Computed values

- GaAs (F-43m, no. 216), in compression along [110], other stresses relaxed: r2SCAN initial modulus of elasticity 121 GPa
- C (P63/mmc), graphitic structure, in tension along [0001], other stresses relaxed: r2SCAN+rVV10 initial modulus of elasticity 42 GPa
- LiNbO3 (R3c), LiNbO3-type structure, in tension along [10-1-1], other stresses relaxed: r2SCAN initial modulus of elasticity 160 GPa
- Pt2Si (I4/mmm, no. 139), in tension along [110], other stresses relaxed: r2SCAN initial modulus of elasticity 339 GPa
- IrO2 (P42/mnm), rutile-type structure, in tension along [100], other stresses relaxed: r2SCAN initial modulus of elasticity 103 GPa
- Pd (Fm-3m), in tension along [110], other stresses relaxed: r2SCAN (remark: a lower, probably false magnetic state was set aside) initial modulus of elasticity 118 GPa
- TiN (Fm-3m, no. 225), in tension along [221], other stresses relaxed: r2SCAN initial modulus of elasticity 469 GPa
- MoSi2 (I4/mmm, no. 139), C11b structure, in compression along [100], other stresses relaxed: r2SCAN initial modulus of elasticity 384 GPa